Simulation summary

r²SCAN+U predicts that Mn3OF5 in C2/m, monoclinic has an energy offset ΔE to the next same-spin valence band of 0.35 eV. r²SCAN+U gives V2O3F3 in P1 an energy offset ΔE to the next same-spin valence band of 1.19 eV. DFT-r2SCAN predicts that Li3RuCl8 in C222, orthorhombic has an energy offset ΔE to the next same-spin valence band of 0.00 eV. r²SCAN+U predicts that SrMgNiF6 in P-31c, trigonal has an energy offset ΔE to the next same-spin valence band of 0.00 eV and an energy separation between the spin-up and spin-down valence-band maxima of 0.12 eV.